Calculated properties

compound & space group & system & method & remark & surface energy per unit area [J/m2] \\
\hline
t-hafnia (1 0 0) surface & - & thickness t = 7.1 Å & DFT-r2SCAN & - & 1.23 \\
ordered In0.5Al0.5BSb2 (0 1 0) surface & Cm & thickness t = 8.1 Å & PBE+D3(BJ) & doubtful: it includes the strain energy of another functional's geometry & 0.50 \\
Mg2Cu (0 1 0) surface & Fddd & thickness t = 6.7 Å & DFT-r2SCAN & - & 1.11 \\
GaAlPSb & R3m & (11-20) surface, 6.2 Å film & DFT (LDA) & - & 0.75 \\
VW3 (0 1 0) surface & Cmmm & thickness t = 11.1 Å & DFT-r2SCAN & - & 3.44 \\
ordered GaP0.5As0.5 (1 1 0) surface & Pmc21 & thickness t = 10.3 Å & PET-MAD-S 1.6+D3(BJ) (machine-learned potential) & - & 0.82 \\
CuPt-ordered InAs0.5Sb0.5 (11-20) surface & - & thickness t = 6.7 Å & PET-OMat-S (machine-learned potential) & - & 0.39 \\
ordered Ta0.5Nb0.5B (0 1 0) surface & Amm2 & thickness t = 4.9 Å & PET-OMAD-S (machine-learned potential) & - & 3.88 \\
V2Mn (0001) surface & P-3m1 & thickness t = 10.4 Å & SevenNet-l3i5 (machine-learned potential) & - & 2.99 \\
IrMn & P4/mmm & (110) surface, 3.7 Å film & DFT-PBE & doubtful: it includes the strain energy of another functional's geometry & 2.88 \\
Cr2In (1 0 0) surface & I4/mmm & thickness t = 9.0 Å & PET-OMat-S (machine-learned potential) & - & 1.60 \\
ordered Rb0.5Li0.5F (0 0 1) surface & C2/c & thickness t = 11.6 Å & SevenNet-l3i5 (machine-learned potential) & - & 0.37 \\
Li2GeO3 (lithium metagermanate) & Cmc21 & (1 0 0) surface plane, thickness t = 9.7 Å & DFT-PBEsol & doubtful: it includes the strain energy of another functional's geometry & 0.60 \\
rock-salt ZrN & Fm-3m & (110) surface, 11.3 Å film & LDA (VWN) & doubtful: it includes the strain energy of another functional's geometry & 3.09 \\
HfNbC2 (0 1 0) surface & Pmmn & thickness t = 6.9 Å & SevenNet-l3i5 (machine-learned potential) & - & 1.96 \\
CaAl2PbSi (11-20) surface & P3m1 & thickness t = 4.3 Å & DFT-PBE & - & 0.55 \\
cubic indium(III) nitride (1 1 0) surface & - & thickness t = 8.8 Å & DFT-PBEsol & - & 1.47 \\
Fe5Ni (11-20) surface & R-3m & thickness t = 3.9 Å & MEAM (force field) & - & 1.44 \\
VAlO3 (0001) surface & R-3 & thickness t = 13.6 Å & DFT-PBEsol & - & 1.71 \\
NbMn (10-10) surface & R-3m & thickness t = 6.0 Å & PET-OMat-S (machine-learned potential) & - & 1.83 \\
NiCu3 (1 1 0) surface & Pmmm & thickness t = 8.3 Å & PET-MAD-S 1.6 (machine-learned potential) & - & 1.75 \\
orthorhombic zinc germanium nitride (0 1 0) surface & Pna21 & thickness t = 9.7 Å & DFT-PBEsol & doubtful: it includes the strain energy of another functional's geometry & 1.78 \\
TiSi (titanium monosilicide) & Fm-3m & (1 1 0) surface plane, thickness t = 3.6 Å & SevenNet-0 (machine-learned potential) & - & 1.63 \\
ordered NiGe0.5Si0.5 (1 0 0) surface & Pmn21 & thickness t = 6.7 Å & PET-OMat-S (machine-learned potential) & - & 1.53 \\
In2GaSbAs2 (11-20) surface & P3m1 & thickness t = 6.6 Å & DFT (LDA) & doubtful: it includes the strain energy of another functional's geometry & 0.66 \\
CdHg4Te5 & I-4m2 & (100) surface, 9.4 Å film & PBEsol+D3 & - & 0.36 \\
Si2CGe & R3m & (11-20) surface, 10.0 Å film & revPBE+D3(BJ) & doubtful: it includes the strain energy of another functional's geometry & 0.82 \\
B2AlAsSb2 & P3m1 & (11-20) surface, 3.8 Å film & DFT-PBE & doubtful: it includes the strain energy of another functional's geometry & 0.68 \\
ε-iron monosilicide (0 0 1) surface & - & thickness t = 13.3 Å & LAK & doubtful: it includes the strain energy of another functional's geometry & 2.64 \\
AuCuSn2 (10-10) surface & P-3m1 & thickness t = 3.7 Å & rev-vdW-DF2 & doubtful: it includes the strain energy of another functional's geometry & 0.70 \\
Pb4SnSe5 & R-3m & (11-20) surface, 8.6 Å film & DFT-PBEsol & - & 0.35 \\
Sn4C3Ge (11-20) surface & R3m & thickness t = 5.7 Å & PET-MAD-S 1.6 (machine-learned potential) & - & 0.69 \\